DFT results

clean Ru(0001), reaction HBpin → C6H12BO2* + H* (by C-H scission; HBpin = pinacolborane), lateral cell area 1.01 nm², under 10 Pa of gas / transition-state theory on r2SCAN+rVV10 (remark: this method missed its lab check on sticking probabilities; other bonds change too; with estimated vibrations) / log10 of the net rate per site in s⁻¹ at 150 °C, ignoring competing reactions 4.4 / log10 of the net rate per site in s⁻¹ at 250 °C, ignoring competing reactions 4.3 / log10 of the net rate per site in s⁻¹ at 350 °C, ignoring competing reactions 4.3 / log10 of the net rate per site in s⁻¹ at 450 °C, ignoring competing reactions 4.2
amorphous Si3N4 film surface with NH2 and NH site densities of 4.3 and 4.3 nm⁻², respectively, reaction [C5H7O2]* + Hf(OiPr)4 → OiPr* + [C5H7O2]Hf(OiPr)3 (Hf(OiPr)4 = tetraisopropoxohafnium) at a full inhibitor layer of acetylacetone (enol) (bound by Hacac + NH2* → C5H7O2* + NH3; 3.4 per nm²), lateral cell area 1.16 nm², under 10 Pa of gas / transition-state theory on rev-vdW-DF2//r2SCAN+rVV10 (remark: not checked against measurements; crowded by its periodic images; from a constrained structure, not a true saddle; its edge-sharing tetrahedra may be unusually reactive; one patch of a glass that a learned potential made; the final products' energy is unknown; the slab has a lower form; with estimated vibrations) / log10 of the net rate per site in s⁻¹ at 150 °C, ignoring competing reactions -60.5 / log10 of the net rate per site in s⁻¹ at 250 °C, ignoring competing reactions -50.2 / log10 of the net rate per site in s⁻¹ at 350 °C, ignoring competing reactions -43.1